| formula | symmetry | system | method | remark | result |
|---|---|---|---|---|---|
| CO adsorbed on Ru/Si-terminated CsCl-type RuSi(110) precovered with 8.2 SiCl per nm² | - | supercell area of 0.97 nm² | r2SCAN+rVV10//rev-vdW-DF2 | the same calculation in rev-vdW-DF2 missed its lab check on clean surfaces; the layer rearranges into a lower form than its reference; the search may have missed a lower arrangement of the layer; the layer is metastable | adsorption energy E$_{ads}$ (negative = bound) -0.99 eV; change in E$_{ads}$ with respect to the pristine surface (positive = less strongly bound) 0.89 eV |
| amorphous indium zinc oxide with an atomic In:Zn ratio of 1:2 | - | Zn atom (bonded to 4 O; 2.28 Å from the defect) at interstitial H (charge -1; as H on metal; nearest metals Zn at 1.6 Å, In at 1.8 Å, Zn at 2.3 Å, Zn at 3.3 Å and In at 3.4 Å) | r2SCAN | such values missed their lab check; a learned potential made the glass; usually not the lowest form at this charge | C_Q(⁶⁷Zn) -16.8 MHz; EFG tensor asymmetry 0.27 |
| fluorinated (-111) surface of monoclinic HfO$_2$, carrying 18.3 F per nm², after 4.6 exchanges per nm², each of an O for 2 F | - | one impact of a neutral 50 eV Ar atom, along the normal, aimed 0.1 Å from the highest Hf atom, closest distance of the line 1.35 Å to F 1.2 Å above the top and 1.67 Å to F 1.0 Å above the top, with the slab at 0 K, depths taken from the host's highest atom, positive beneath, negative above | r2SCAN molecular dynamics | one trajectory, not a mean | slab kinetic energy at 0.8 fs 0.00 eV; slab kinetic energy at 5 fs 0.00 eV; slab kinetic energy at 9.2 fs 0.01 eV; slab kinetic energy at 13.5 fs 0.27 eV; slab kinetic energy at 18.1 fs 3.32 eV; slab kinetic energy at 23.7 fs 14.41 eV |
| half-monolayer (2×1) phase of O in triply coordinated sites on Mo(110) | - | C atom (in C2H6In; bonded to 3 H and In; one of 2 alike) of the adsorbed product of the step InMe3 → InMe2* + Me*, surface coverage 0.89 nm⁻² | PBEsol ΔSCF on r2SCAN+rVV10 geometries | not checked against measurements; the product may have lower forms | ΔBE(C 1s) vs. C bonded to 3 H and In in InMe3(g) (adsorbate-free surface work function added) -0.16 eV |
| InAl$_3$P$_4$ | No. 215 | W$_\text{In}$ center, ordered alloy, at the chemical-potential limit that minimizes the defect formation energy, μ_W = -0.43 eV and μ_In = -0.35 eV referenced to the elements | r2SCAN with HSE06 band edges | not checked against measurements | energy of formation for net charge +2 with the electron chemical potential at the VBM 1.45 eV; energy of formation for net charge +1 with the electron chemical potential at the VBM 1.59 eV; energy of formation for net charge 0 with the electron chemical potential at the VBM 3.23 eV; energy of formation for net charge -1 with the electron chemical potential at the VBM 5.39 eV; energy of formation for net charge -2 with the electron chemical potential at the VBM 8.34 eV; ΔH$_f$ (E$_F$ = E$_{VBM}$ + E$_g$/2) 2.79 eV |
| Al$_7$BN$_8$ | No. 8 | Fe$_\text{Al}$ center, ordered alloy, Wyckoff position 4b, coordinated by 4 N at an average distance of 1.90 Å | DD-RSH-CAM | - | nearest-neighbour Fe–N distance, charge state +3 1.85 angstrom; magnitude of the Fe displacement from its lattice site for defect charge +3 0.09 angstrom; nearest-neighbour Fe–N distance, charge state +2 1.82 angstrom; magnitude of the Fe displacement from its lattice site for defect charge +2 0.10 angstrom; nearest-neighbour Fe–N distance, charge state 0 1.92 angstrom; magnitude of the Fe displacement from its lattice site for defect charge 0 0.03 angstrom |
| added Rh atom in a-Ta$_3$N$_5$ | - | charge +1, Fermi level at the gap centre, ⟨lowest-energy site⟩ averaged over the simulation cells | HSE06 on r2SCAN geometries | not checked against measurements; a learned potential made the glass | dissolution energy with respect to a free Rh atom -5.06 eV |
| sphalerite-type Al$_{0.67}$Sc$_{0.33}$N with Zn and Hf occupying 8.33% and 8.33% of the cation sublattice, respectively | - | relaxed lattice parameters and positions (zero stress), one Al$_{24}$Sc$_{16}$Hf$_4$Zn$_4$N$_{48}$ SQS, no configurational averaging | r2SCAN+rVV10 | - | average volume per cation 24.26 Å3 |
| amorphous SiO$_2$ with 4.1×10¹⁴ OH/cm² | - | reaction O-H* + O-SiH2(NHtBu)* → (O)2SiH2* + tBuNH2 (later ligand exchange; following O-H* + SiH2(NHtBu)2 → O-SiH2(NHtBu)* + tBuNH2; the grafted Si is bonded to one O of the surface), 1.45 nm² supercell | rev-vdW-DF2//r2SCAN+rVV10 | r2SCAN+rVV10 missed its lab check on barriers; may be largely strain; one patch of a glass that a learned potential made; the path ends above the lowest product, and the step's own rise may be far lower | overall reaction barrier, maximum energy rise from any state to a subsequent state, including product desorption 0.69 eV |
| cubic BN (F-43m) with Sn/(Sn+B) = 3.12% (2.7×10²¹ cm⁻³) | - | neutral dopants in a periodic supercell, undoped r2SCAN lattice parameters, without SOC | LAK on r2SCAN geometries | not checked against measurements | band velocity at E$_F$ normalised to the undoped value after correction for band folding by the dopant array 0.91; spectral weight retained by the unfolded band at E$_F$ 87 %; relative Sn weight in the band's Fermi-surface states 10 %; band weight on replaced host atom (undoped, at FS) 2.0 % |
| H2 adsorbed on Al/Rh-terminated RhAl(110) precovered with 9.9 F per nm² | - | 1.01 nm² cell | optB88-vdW//rev-vdW-DF2 | the layer has a lower arrangement that the search missed; the search may have missed a lower arrangement of the layer; may include a further rebuilding of the surface; a rough estimate, and no saddle | energy cost of forcing the molecule through the layer, with respect to the gas 0.15 eV |
| NbSi$_2$ | No. 180 | osmium diffusing interstitially | r2SCAN | - | net Bader charge of the Os atom in the transition state -2.02 e; magnetic moment of Os at the transition state 0 μB; V$_{rel}$ (saddle point) 21.6 Å3; d$_{min}$(Os-Si) at the TS 2.21 angstrom; d$_{min}$(Os-Nb) at the TS 2.51 angstrom |
| clean InP(001) with the (2×4) mixed-dimer reconstruction | - | reaction Si2H6(g) → SiH3* + SiH3* (dissociative adsorption; SiH3 goes to the P atom and SiH3 to the In atom) at the two atoms of one dimer (bare In and bare P), 2.77 nm² supercell | rev-vdW-DF2//r2SCAN+rVV10 | r2SCAN+rVV10 missed its lab check on barriers; the path's product lies well above the lowest | E$_a$,rev 0.68 eV |
| a-HfO$_2$ on a-In$_2$O$_3$ | - | In atom (bonded to 5 O at 2.08 to 2.15 Å; 3.3 Å from the defect's centre; 1.4 Å into the amorphous In2O3 from the interface) at an O vacancy with 2 La in place of 2 Hf beside it (charge +2; 1.5 Å into the amorphous HfO2 from the interface) in a stack | HSE06 ΔSCF | atoms' shifts narrowly missed their lab check; one small model of the interface; includes a wider rearrangement of the stack | In 3d core-electron binding energy shift (ΔCEBE), zeroed at the interior average of the amorphous In$_2$O$_3$ film without the defect 0.32 eV |
| MgO | - | Va$_\text{Mg}$ center, total magnetic moment 2 μB for q = 0 and 1 μB for q = -1 | DD-r2SCAN | such values missed their lab check | photon energy of vertical emission on electron capture at charge 0, if radiative 5.07 eV; vertical photoionisation energy for electron release from charge state -1 8.18 eV; photon energy of vertical emission on hole capture at charge -1, if radiative 0.44 eV; E$_{opt}$ (vertical), hole photoionization to the valence band from charge 0 3.56 eV |
| α-quartz GeO$_2$ | No. 152 | H$_\text{i}$–H$_\text{i}$ complex, charge 0, C2 symmetry, local vibrational mode: the highest of 5, mainly a stretch of H-H | r2SCAN | - | kinetic energy distribution (KED) fraction for one of the two H atoms in the defect 0.50; fraction of the mode's kinetic energy on the other of the two defect H atoms 0.50; polar angle θ of the displacement relative to c (other H of the two in the defect) 89 deg |
| gaseous GeCl4 | - | name: germanium tetrachloride | binary-encounter-Bethe (BEB) theory on G0W0 levels//ωB97X-D3(BJ) | this method missed its lab check | maximum total electron-impact ionization cross section 15.9 Å² |
| Ir(111)-(2×2) with 0.25 ML of O in fcc sites | - | surface Ir atom (bonded to O and 9 Ir, and to Br of the adsorbate; 1.1 Å below the adsorbate-free surface's top heavy atom; one of 3 alike) beside reacted SiBr4 (split into Br2Si (on Ir and O) and 2 × Br (on Ir)), surface coverage 0.98 nm⁻² | r2SCAN+rVV10 | other products may be lower | bond length d(Ir-O) 2.06 angstrom; shortest Ir–Ir bond length 2.66 angstrom; d$_{max}$(Ir–Ir) 2.82 angstrom; Ir(surface)-Br(adsorbate) bond distance 2.69 angstrom |
| transition state of the gas-phase oxidative addition Rh(acac) + H2S → RhH(acac)(SH) | - | singlet path, step 2 of 2; acac: acetylacetonate | ωB97X-D3(BJ) | - | d(S–H) for the bond broken by the reaction 1.67 angstrom; S–H Mayer BO (bond cleaved in the reaction) 0.43; Rh-S bond distance (bond that forms during the reaction) 2.31 angstrom; MBO of the Rh–S bond that forms in the reaction 0.80; Rh-H bond distance (bond that forms during the reaction) 1.59 angstrom; MBO of the Rh–H bond that forms in the reaction 0.58 |
| bare W(110) | - | C atom (bonded to 3 H and Al) of intact adsorbed AlMe2(OiPr), coverage 0.88 per nm² | RPBE ΔSCF on r2SCAN+rVV10 geometries | its lab check passed, but had no case like this; at best metastable, as a reacted form is lower | C 1s core-level binding energy relative to E$_F$ (calibrated against one experimental peak) 283.45 eV |
| pristine β-Ga$_2$O$_3$(010) | - | surface Ga atom (bonded to 4 O; level with the adsorbate-free surface's top heavy atom; one of 2 alike) beside intact adsorbed acetic acid, surface coverage 0.73 nm⁻² | PBEsol ΔSCF on r2SCAN+rVV10 geometries | its lab check passed, but had no case like this; the surface is metastable, as it has a lower form; at best metastable, as a reacted form is lower; a bond of the surface opens | ΔE$_B$(Ga 2p3/2) relative to the substrate line 0.05 eV |
| H-covered Ge(111) | - | reaction GeCl2(g) + H* → GeHCl2* (insertion in a surface bond) at a surface Ge atom, 1.25 nm² supercell | transition-state theory on HSE06-D3(BJ)//r2SCAN+rVV10 | not checked against measurements | log10(rate/s⁻¹) per free site from the gas at 1 Torr, 300 °C -2.7; log10(rate/s⁻¹) per free site from the gas at 1 Torr, 400 °C -2.1; log10(rate/s⁻¹) per free site from the gas at 1 Torr, 500 °C -1.6; log k (base 10, s⁻¹) referenced to the adsorbed state, T = 300 °C 3.0; log k (base 10, s⁻¹) referenced to the adsorbed state, T = 400 °C 4.4; log k (base 10, s⁻¹) referenced to the adsorbed state, T = 500 °C 5.4 |
| Si(NH$_2$)(OH)$_2$-NHSiH$_3$ + 2 HF reaction in water (Si–N cleavage, silicon nitride cluster model) | - | associative mechanism, 3 additional explicit waters, preformed etchant complex at 1 mol/L | LC-ωPBE-D3(BJ)/SMD//B3LYP-D4 | this method missed its lab check; probably overstates the barrier, as another protonated group would leave first; ωB97M-V's Si-N barriers are far below those from measured etch rates | Gibbs free energy barrier at 25 °C (largest rise from the reactants or any preceding minimum) 33.5 kJ mol⁻¹; log₁₀(k$_{TST}$/s⁻¹) per bond (25 °C, [preassociated etchant] = 1 M) 6.9 |
| amorphous In-Ga-Zn oxide (In:Ga:Zn = 2:1:3) | - | O atom (bonded to 1 In, 1 Ga and 1 Zn at 1.82 to 2.09 Å), defect-free, quenched sample 7 | HSE06 on r2SCAN geometries | such values missed their lab check; a learned potential made the glass | ¹⁷O quadrupolar coupling constant C_Q 5.06 MHz |
| sulfur ingress at the stepped (10-15) face of ruthenium | - | starting at the energetically preferred surface site and ending at the preferred site in the first 2.15 Å below the surface, 1.0 S atoms/nm² | rev-vdW-DF2 | not checked against measurements; the saddle leads to a state with a displaced host atom | overall ΔE‡ (no ZPE correction) 4.78 eV; ΔZPE‡ 0.01 eV; attempt frequency ν$_0$ (T = 300 °C) 2e+12 s⁻¹ |
| gaseous TeI4 | - | name: tellurium tetraiodide | G0W0@ωB97X-D3(BJ)//ωB97X-D3(BJ) | - | vertical ionization energy from occupied level 1 (counted from the HOMO, degenerate levels as one) 8.7 eV |
| reaction Co(acac)2* → Co(CH3C(O)CHC(CH2)O)(acac)* + H* on Si-terminated CoSi2(111) precovered with 16.1 Si per nm² | - | 1.49 nm² cell, acac: acetylacetonate | RPBE//rev-vdW-DF2 | the reactant is unbound in this method, so this means little | E$_a$ from the adsorbed reactant 1.02 eV |
| surface decomposition of AlFI* to AlI* + F* on the Al termination of NiAl(100) | - | - | rev-vdW-DF2 | this method missed its lab check | E$_a$ from the adsorbed reactant 0.29 eV |
| amorphous indium zinc oxide with an atomic In:Zn ratio of 2:1 | - | O atom (bonded to 2 In and 2 Zn at 2.01 to 2.28 Å), defect-free quenched configuration #6 | HSE06 on r2SCAN geometries | such values missed their lab check; a learned potential made the glass | ¹⁷O quadrupolar coupling constant C_Q 1.83 MHz |
| otherwise clean c(4×4)α-reconstructed GaAs(001) | - | reaction C(CH3)3* → H* + CH2C(CH3)2(g) (β-hydride elimination; the group's β H atom goes to a surface Ga atom that is two bonds from its site) at the two atoms of one dimer (Ga-C(CH3)3 and bare As), middle dimer in its block, cell area 1.28 nm² | rev-vdW-DF2//r2SCAN+rVV10 | not checked against measurements | E$_a$ 1.72 eV; reverse reaction barrier relative to the adsorbed product state 0.98 eV |
| aqueous conversion of [Sn(C3H2O4)(OH)3(H2O)]⁻ (distorted octahedral, singlet, ligand bound by 2 carboxyl O) to [Sn(C3H2O4)(OH)3(H2O)2]⁻ (octahedral, singlet, ligand bound by 1 carboxyl O) | - | balanced by liquid water; ligand, in any protonation state: malonate | ωB97M-V/SMD//B3LYP-D4 with no outer waters | not checked against measurements | standard Gibbs energy change at 25 °C 32.8 kJ mol⁻¹ |
| Ge diffusing along the Cu(111)/TiN(111) CSL interface (Ti termination) | - | surface cell ratio 4:3, misorientation 30°, ε1 = -2.4% and ε2 = -2.4% in TiN | PBEsol | the same calculation in r2SCAN missed its lab check; an idealized interface | energy of Ge in the substitutional position above its ground-state configuration there 0.00 eV; energy difference between the substitutional Ge–vacancy pair on Cu sites and the most stable state of Ge there 0.75 eV; relative energy of the Ge interstitial or interstitialcy, referenced to the most stable Ge state there 0.97 eV |